Computed values

At the HISS level, S-decorated O vacancy near the interface of amorphous Al₂O₃ on amorphous InGaZn₄O₇ (at a depth of 0.2 Å in amorphous Al₂O₃ from interface 1) (remark: one site in one model; shallow levels aren't counted; the passivant doesn't stay bonded at the defect; includes a wider rearrangement of the stack; a more oxidized form may be more stable; a charge that is stable in HSE06 wasn't tried in r2SCAN) shows a stable defect charge at EF − EV = 0, with EV that of a-InGaZn₄O₇ of 6 e.